Pt₂Ca (space group P6₃/mmc, #194), r²SCAN geometry by r2SCAN + SOC => (ρ₀λ)_a, constant mean free path 22.8 ×10⁻¹⁶ Ω m², resistivity–mean free path product for transport along c, constant-λ approximation 31.0 ×10⁻¹⁶ Ω m², ρλ (constant λ, from direction-averaged σ) 25.0 ×10⁻¹⁶ Ω m²